DFT results

Task: estimate the DFT-PBEsol result for RhHf (Pm-3m).
Answer: density of states within about 0.2 eV of the Fermi energy 0.893 states/eV per atom and average Fermi velocity 5.663 10⁵ m/s

Q: What does BEEF-vdW give for Te2P2S (R-3m)?
A: The elastic stiffness constant C$_{13}$ is 10.50 GPa, the elastic stiffness constant C$_{33}$ is 27.11 GPa, the elastic stiffness constant C$_{44}$ is 8.95 GPa and the VRH Poisson's ratio is 0.224.

Q: What does DFT-r2SCAN give for Sr2PdZnN (P4/mmm)?
A: The E$_{form}$ is -0.47 eV/atom.

Task: estimate the WC result for KGeSb (No. 186).
Answer: calculated energy band gap 0.19 eV

Task: estimate the r²SCAN+SOC result for HfRuSb (F-43m).
Answer: mean atomic volume 20.7 Å³ per atom

Q: What does DD-RSH-CAM give for MgGeAs$_{2}$O$_{8}$ (No. 12)?
A: The calculated E$_{g}$^dir is 6.088 eV.

Q: What does DFT-PBEsol give for Cd3SSe2 (P3m1)?
A: The calculated E$_{g}$^dir is 0.504 eV.

Task: estimate the DFT-PBEsol result for ordered Pd$_{4}$Sn$_{0.5}$Ge$_{0.5}$ (No. 12).
Answer: lowest zone-center optical phonon frequency (negative if imaginary) 64.64 cm-1

Q: What does DFT-r2SCAN give for CoPd$_{3}$Si$_{8}$ (No. 65)?
A: The mean atomic volume is 14.9 Å³ per atom.

Q: What does DFT-PBEsol give for TlMgCuS$_{2}$ (No. 13) (at p = 1.5 GPa) (remark: without LO-TO splitting)?
A: The ω$_{max}$(Γ) is 410 cm-1.

Q: What does AM05 give for WZr$_{4}$TiN$_{6}$ (No. 99)?
A: The density of states within about 0.4 eV of the Fermi energy is 0.440 states/eV per atom.

Task: estimate the DFT-PBEsol result for NaSr$_{2}$RbCl$_{6}$ (No. 146).
Answer: G$_{VRH}$ 7.57 GPa, VRH Young's modulus 20.36 GPa, elastic stiffness constant C$_{11}$ 32.70 GPa, elastic stiffness constant C$_{12}$ 18.81 GPa and elastic stiffness constant C$_{13}$ 17.00 GPa

Task: estimate the PET-OMat-S (machine-learned potential) result for Au4Al3 (Immm) (on the lattice of Pd4Al3).
Answer: lowest zone-center optical phonon frequency (negative if imaginary) 47.26 cm-1

Task: estimate the DFT-r2SCAN result for Sr$_{2}$PdGe (No. 38).
Answer: intrinsic resistivity at 300 K 73.4 micro-ohm cm

Q: What does DFT-HSE06 give for K$_{2}$TiH$_{6}$ (No. 189)?
A: The E$_{form}$ is -0.28 eV/atom.

Task: estimate the r²SCAN+SOC result for Cu5InAl4 (P4/mmm).
Answer: density of states within about 0.2 eV of the Fermi energy 0.260 states/eV per atom